Q: What does r²SCAN-D4/SMD//B3LYP-D4 with 12 explicit outer waters give for the aqueous complexation reaction Pt(NO3)(H2O)3⁺ + NO3⁻ = Pt(NO3)2(H2O)2⁰ + H2O (ligand, in any protonation state: nitrate) (remark: the same calculation in ωB97M-V/SMD missed its lab check; the method's mean absolute error on like measurements is 2.9 log units)?
A: The log10 of the complex formation constant at 25 °C is -2.0.

Q: What does PBE0-D3(BJ)/SMD//B3LYP-D4 with no outer waters give for the complexation reaction [Au(C3H4N2)(OH)] + C3H3N2⁻ → [Au(C3H3N2)2]⁻ + H2O in water (ligand, in any protonation state: imidazole) (remark: the same calculation in ωB97M-V/SMD missed its lab check; the method's mean absolute error on like measurements is 10.0 log units)?
A: The log10 of the complex formation constant at 25 °C is 11.0.

Task: estimate the PBE0-D3(BJ)/SMD//B3LYP-D4 with no outer waters result for the reaction [Mn(H2O)6]³⁺ + C5H7O2⁻ ⇌ [Mn(C5H7O2)(H2O)4]²⁺ + 2 H2O in aqueous solution (ligand, in any protonation state: acetylacetonate) (remark: the same calculation in ωB97M-V/SMD missed its lab check; the method's mean absolute error on like measurements is 10.0 log units).
Answer: log10 of the complex formation constant at 25 °C 34.1

Task: estimate the PBE0-D3(BJ)/SMD//B3LYP-D4 with no outer waters result for the complexation equilibrium [Ge(H2O)4]²⁺ + C2H3O2⁻ ⇌ [Ge(C2H4O2)(OH)(H2O)]⁺ + 2 H2O in water (ligand, in any protonation state: acetate) (remark: the same calculation in ωB97M-V/SMD missed its lab check; the method's mean absolute error on like measurements is 10.0 log units).
Answer: log10 of the complex formation constant at 25 °C 17.9

Q: What does PBE0-D3(BJ)/SMD//B3LYP-D4 with no outer waters give for the aqueous equilibrium [Pt(C2H3N3)(H2O)3]²⁺ + C2H3N3 ⇌ [Pt(C2H3N3)2(H2O)2]²⁺ + H2O (ligand, in any protonation state: 1,2,4-triazole) (remark: the same calculation in ωB97M-V/SMD missed its lab check; the method's mean absolute error on like measurements is 10.0 log units)?
A: The log10 of the complex formation constant at 25 °C is 12.8.

Task: estimate the r²SCAN-D4/SMD//B3LYP-D4 with 12 explicit outer waters result for the aqueous equilibrium [Sr(H2O)9]²⁺ + C4H4O6²⁻ ⇌ [Sr(C4H4O6)(H2O)6] + 3 H2O (ligand, in any protonation state: L-tartrate) (remark: the same calculation in ωB97M-V/SMD missed its lab check; the method's mean absolute error on like measurements is 2.9 log units).
Answer: log10 of the complex formation constant at 25 °C 2.2

Q: What does ωB97M-V/SMD//B3LYP-D4 with 12 explicit outer waters give for the aqueous equilibrium [Co(C2H3O2)(H2O)5]²⁺ + C2H3O2⁻ ⇌ [Co(C2H3O2)2(H2O)4]⁺ + H2O (ligand, in any protonation state: acetate) (remark: this method missed its lab check; the method's mean absolute error on like measurements is 2.5 log units)?
A: The log10 of the complex formation constant at 25 °C is 4.4 and the ΔG°_rxn(25 °C) is -25.3 kJ/mol.

Task: estimate the PBE0-D3(BJ)/SMD//B3LYP-D4 with 12 explicit outer waters result for the aqueous complexation reaction Ga(H2PO4)2(H2O)4⁺ + H2PO4⁻ = Ga(H2PO4)3(H2O)3⁰ + H2O (ligand, in any protonation state: phosphate) (remark: the same calculation in ωB97M-V/SMD missed its lab check; the method's mean absolute error on like measurements is 3.3 log units).
Answer: log10 of the complex formation constant at 25 °C 1.9